InGa2AlO6 [Cm] / WC (remark: doubtful) / hole mass (harmonic mean over directions): 4.329 m_e